Simulation summary

* MnPtAl [P63/mmc]: RPBE (remark: on (0001)) E_pzc from RPBE -1.24 V, double-layer capacitance (RPBE) 21.6 μF/cm²
* trigonal Pt7Te13 [P3, no. 143]: RPBE (remark: on (0001)) E_pzc from RPBE -0.41 V, double-layer capacitance (RPBE) 13.7 μF/cm²
* rhombohedral Sn2SbTe [R-3m, no. 166]: RPBE (remark: on (0001)) E_pzc from RPBE 0.01 V, double-layer capacitance (RPBE) 14.4 μF/cm²
* In3Te2 [P-3m1]: RPBE (remark: on (0001)) E_pzc from RPBE 0.00 V, double-layer capacitance (RPBE) 13.5 μF/cm²
* orthorhombic ordered CsPt2Ge1.5Si0.5 [Amm2, no. 38]: RPBE (remark: on (001)) E_pzc from RPBE -2.57 V, double-layer capacitance (RPBE) 11.2 μF/cm²
* rhombohedral indium monoantimonide (InSb) [R-3m, no. 166]: RPBE (remark: on (11−20)) E_pzc from RPBE -0.60 V, double-layer capacitance (RPBE) 12.8 μF/cm²
* rhombohedral MgSn2Te4 [R-3m, no. 166]: RPBE (remark: on (0001)) E_pzc from RPBE 0.11 V, double-layer capacitance (RPBE) 13.3 μF/cm²